Computed values

gas-phase dissociative ionization e⁻ + W(iPr)F5 → WF5⁺ + iPr + 2 e⁻ by r2SCAN-D4//ωB97X-D3(BJ) (remark: not checked against measurements) → thermochemical threshold energy at 0 K 10.68 eV
the gas-phase dissociative ionization e⁻ + SeO2F → SeOF⁺ + O + 2 e⁻ by r2SCAN-D4//ωB97X-D3(BJ) (remark: not checked against measurements) → thermochemical threshold energy at 0 K 12.67 eV
gas-phase dissociative electron attachment e⁻ + Al(SiMe3)Cl2 → Al(SiMe3)Cl + Cl⁻ by CCSD(T)//ωB97X-D3(BJ) (remark: not checked against measurements) → thermochemical threshold energy at 0 K 1.51 eV
gas-phase dissociative ionization e⁻ + Ti(OMe)3 → Ti(OMe)2⁺ + OCH3 + 2 e⁻ by r2SCAN-D4//ωB97X-D3(BJ) (remark: not checked against measurements) → thermochemical threshold energy at 0 K 10.89 eV
gas-phase ion-pair formation e⁻ + TiCp(OMe)3 → TiCp(OMe)2⁺ + OCH3⁻ + e⁻ by ωB97M-V//ωB97X-D3(BJ) (remark: not checked against measurements) → thermochemical threshold energy at 0 K 8.40 eV
EI fragmentation Ni(CO)2(NH3) + e⁻ → [CO]⁺ + Ni(CO)(NH3) + 2e⁻ (gas phase) by r2SCAN-D4//ωB97X-D3(BJ) (remark: not checked against measurements) → thermochemical threshold energy at 0 K 15.39 eV
the gas-phase dissociative ionization e⁻ + GeF2(NH2) → GeF(NH2) + F⁺ + 2 e⁻ by CCSD(T)//ωB97X-D3(BJ) (remark: not checked against measurements) → thermochemical threshold energy at 0 K 20.44 eV
gas-phase dissociative electron attachment e⁻ + TeEtF → TeF⁻ + C2H5 by r2SCAN-D4//ωB97X-D3(BJ) (remark: not checked against measurements) → thermochemical threshold energy at 0 K -0.02 eV
gas-phase electron–HCOOH collision process yielding the HOCO⁺ fragment ion, a neutral H atom and 2 free electrons, parent molecule: formic acid by r2SCAN-D4//ωB97X-D3(BJ) → thermochemical threshold energy at 0 K 12.19 eV
gas-phase dissociative ionization e⁻ + MnCpF → MnF + Cp⁺ + 2 e⁻ by r2SCAN-D4//ωB97X-D3(BJ) (remark: not checked against measurements) → thermochemical threshold energy at 0 K 11.29 eV
gas-phase ion-pair formation e⁻ + CuH(acac) → CuH⁺ + acac⁻ + e⁻, acac: acetylacetonato by PBE0-D3(BJ)//ωB97X-D3(BJ) (remark: not checked against measurements) → thermochemical threshold energy at 0 K 9.31 eV
gas-phase ion-pair formation e⁻ + MeCN → CN⁻ + CH3⁺ + e⁻, parent molecule: acetonitrile by CCSD(T)//ωB97X-D3(BJ) (remark: not checked against measurements) → thermochemical threshold energy at 0 K 11.16 eV
gas-phase DEA channel GeCl3(OAc) + e⁻ → GeCl3⁻ + OAc by B2GP-PLYP-D3(BJ)//ωB97X-D3(BJ) (remark: not checked against measurements) → thermochemical threshold energy at 0 K -0.02 eV
gas-phase dissociative electron attachment e⁻ + ZnMeI → ZnMe + I⁻ by CCSD(T)//ωB97X-D3(BJ) (remark: not checked against measurements) → thermochemical threshold energy at 0 K 0.56 eV
the gas-phase ion-pair formation e⁻ + SiClBr → SiCl⁺ + Br⁻ + e⁻ by r2SCAN-D4//ωB97X-D3(BJ) (remark: not checked against measurements) → thermochemical threshold energy at 0 K 7.93 eV
the gas-phase dissociative ionization e⁻ + GeOCl2 → GeCl2 + O⁺ + 2 e⁻ by B2GP-PLYP-D3(BJ)//ωB97X-D3(BJ) (remark: not checked against measurements) → thermochemical threshold energy at 0 K 16.99 eV
the gas-phase ion-pair formation e⁻ + GeMe3(SMe) → GeMe2(SMe)⁺ + CH3⁻ + e⁻ by ωB97M-V//ωB97X-D3(BJ) (remark: not checked against measurements) → thermochemical threshold energy at 0 K 9.43 eV
gas-phase dissociative ionization e⁻ + Ni(CO)2(thf) → Ni(CO)2⁺ + THF + 2 e⁻, thf: tetrahydrofuran by PBE0-D3(BJ)//ωB97X-D3(BJ) (remark: not checked against measurements; the double hybrid and the other functionals disagree) → thermochemical threshold energy at 0 K 8.24 eV
formation of the WClBr2⁺/Cl⁻ ion pair in electron collisions with free WCl2Br2 molecules by CCSD(T)//ωB97X-D3(BJ) (remark: not checked against measurements; a ground state's spin is unsure) → thermochemical threshold energy at 0 K 8.32 eV
gas-phase dissociative electron attachment e⁻ + iBu → CH3CH(CH)CH3⁻ + H, parent molecule: isobutyl radical by ωB97M-V//ωB97X-D3(BJ) (remark: not checked against measurements) → thermochemical threshold energy at 0 K 3.98 eV
gas-phase dissociative ionization e⁻ + [InH3]2 → InH3⁺ (as loosely held pieces) + InH3 + 2 e⁻ by B2GP-PLYP-D3(BJ)//ωB97X-D3(BJ) (remark: not checked against measurements) → thermochemical threshold energy at 0 K 10.50 eV
gas-phase dissociative ionization e⁻ + Si(NMe2)(OMe)2 → Si(OMe)2 + NMe2⁺ + 2 e⁻ by ωB97M-V//ωB97X-D3(BJ) (remark: not checked against measurements; a ground state's spin is unsure; the ion is taken intact, though it has a lower isomer) → thermochemical threshold energy at 0 K 10.58 eV
the gas-phase dissociative ionization e⁻ + IrO(OH)2 → IrO(OH) + OH⁺ + 2 e⁻ by CCSD(T)//ωB97X-D3(BJ) (remark: not checked against measurements) → thermochemical threshold energy at 0 K 15.68 eV
neutral THF loss from gaseous GaF3(thf) upon electron attachment to give GaF3⁻, thf: tetrahydrofuran by ωB97M-V//ωB97X-D3(BJ) (remark: not checked against measurements) → thermochemical threshold energy at 0 K -0.42 eV